Rb2PtC2 [P-3m1] was studied in MS2 (remark: doubtful: it includes the strain energy of another functional's geometry), where its formation energy from the elements equals 0.03 eV/atom.
Within SCAN, cubic Au5Ca [F-43m] (remark: doubtful: it includes the strain energy of another functional's geometry) is found to have a formation energy from the elements of -0.50 eV/atom.
orthorhombic B3NP2 [Imm2] was studied in PBEsol, where its formation energy from the elements equals -0.43 eV/atom.
tetragonal AlNbRu2 [P4/mmm] was studied in SevenNet-0 (machine-learned potential), where its formation energy from the elements equals -0.61 eV/atom.